{"compound": "Mg3Y2Co2", "space_group": "Cmmm, No. 65", "system": "(100)-oriented surface, 7.4 Å thick layer", "method": "PET-OMat-S (machine-learned potential)", "surface energy [J m⁻²]": 1.07}
{"compound": "Fr2GeAs2", "space_group": "C2/c, No. 15", "system": "neutral Ge on the As site, 30 atoms per supercell", "method": "HSE06", "calculated largest energy gap near the Fermi level [eV]": 0.926, "calculated gap between the highest occupied and lowest unoccupied levels [eV]": 0.926, "net spin magnetization integrated over the cell [μB]": 1, "maximum site-projected spin moment [μB]": 0.285}
{"compound": "MgCd2STe2", "space_group": "P3m1, No. 156", "system": "(11-20)-oriented surface, 6.6 Å thick layer", "method": "HSE06", "calculated lowest direct bandgap [eV]": 2.615}
{"compound": "MgGeN2", "space_group": "I-42d, No. 122", "system": "(110)-oriented surface, 10.0 Å thick layer", "method": "r2SCAN", "valence band maximum below the vacuum level [eV]": 5.52}
{"compound": "AuSn3Sb2", "space_group": "I4/mmm, No. 139", "system": "neutral Sb monovacancy, vs. pure elements, 30 atoms/cell", "method": "r2SCAN", "E_form [eV]": 0.50}
{"compound": "Cu3AsTe4", "space_group": "Pmn2_1, No. 31", "system": "(010)-oriented surface, 14.3 Å thick layer", "method": "HSE06", "remark": "doubtful: it includes the strain energy of another functional's geometry", "surface energy [J m⁻²]": 0.31}
{"compound": "ZrS2I2", "space_group": "C2/m", "system": "sheet, 2 layers", "method": "HSE06+D3", "average distance from each atom to its closest neighbor [Å]": 2.509, "vertical height h between the lowest and highest atoms [Å]": 11.19, "average layer-to-layer distance [Å]": 7.237}
{"compound": "Ta2MoSi2", "space_group": "P4/mbm, No. 127", "system": "(100)-oriented surface, 13.1 Å thick layer", "method": "PBEsol", "surface energy [J m⁻²]": 2.63}
{"compound": "Ta2O5", "space_group": "Cmmm", "system": "Sn substituting for Ta, 1 in 8", "method": "r2SCAN", "substitution energy [eV]": 6.72}
{"compound": "Ru2NiGeSi2", "space_group": "P4/mmm, No. 123", "system": "(110)-oriented surface, 4.2 Å thick layer", "method": "BEEF-vdW", "density of states within about 0.2 eV of the Fermi energy [states/eV per atom]": 0.508}
{"compound": "Sr3Ag2Ga7", "space_group": "C2/m, No. 12", "system": "neutral Ga monovacancy (7-fold site), 36 atoms per supercell", "method": "PBEsol", "density of states within about 0.4 eV of the Fermi energy [states/eV per atom]": 0.406}
{"compound": "In3Al2P3Sb2", "space_group": "R3m", "system": "(11-20) surface, 6.3 Å film", "method": "r2SCAN", "average distance from each atom to its closest neighbor [Å]": 2.521, "separation of the film's two opposite outermost atomic planes [Å]": 5.310, "shortest interatomic distance d_min [Å]": 2.315}
{"compound": "TiNb", "space_group": "P4/mmm, No. 123", "system": "(110)-oriented surface, 9.7 Å thick layer", "method": "r2SCAN", "surface energy [J m⁻²]": 2.15}
{"compound": "La3AuZn2", "system": "(110) thin film, thickness ~8 Å, Cu replacing the outermost Au atoms", "method": "HSE06", "density of states within about 0.2 eV of the Fermi energy [states/eV per atom]": 0.825}
{"compound": "CaWO4", "space_group": "I4_1/amd, No. 141", "system": "(100)-oriented surface, 11.0 Å thick layer", "method": "MACE-MPA-0 (machine-learned potential)", "surface energy [J m⁻²]": 0.36}
{"compound": "LiVSe2", "space_group": "R3m, No. 160", "method": "DD-RSH-CAM", "calculated largest energy gap near the Fermi level [eV]": 0.403, "calculated gap between the highest occupied and lowest unoccupied levels [eV]": 0.403}